When a Zn atom (bonded to 4 O; 2.56 Å from the defect) at an O vacancy holding two H (charge +2; as one H on metal and a hydroxyl; the missing O was bonded to 2 In and 1 Zn; nearest metals In at 2.0 Å, In at 2.1 Å, Zn at 2.3 Å, In at 3.2 Å and Zn at 3.3 Å) in amorphous mixed oxide of indium, gallium and zinc in the atomic proportions 5:1:3 is calculated with DFT (r2SCAN) (remark: not checked against measurements; a learned potential made the glass; without the cell's charged background, about 0.2 eV higher per unit of positive charge; with the core hole its sign may differ), the initial-state Zn 1s binding energy relative to the average for zinc in the defect-free film is 0.05 eV and the initial-state Zn 1s core-level binding energy shift relative to the same atom in the defect-free structure is 0.02 eV.
We ran DFT (r2SCAN) on a Zn atom (bonded to 4 O; 3.48 Å from the defect) at an O vacancy holding one H (charge -1; as H on metal; the missing O was bonded to 1 In and 3 Zn; nearest metals Zn at 1.7 Å, Zn at 1.9 Å, Zn at 2.6 Å, In at 3.1 Å and Ga at 3.3 Å) in glassy InGaZnO$_4$ (remark: not checked against measurements; a learned potential made the glass; metals trap two of the electrons, and in HSE06 such forms are almost never as stable as charge +1; without the cell's charged background, about 0.2 eV higher per unit of positive charge; with the core hole its sign may differ) and found that its initial-state Zn 1s binding energy relative to the average for zinc in the defect-free film is 0.29 eV and its initial-state Zn 1s core-level binding energy shift relative to the same atom in the defect-free structure is 0.08 eV.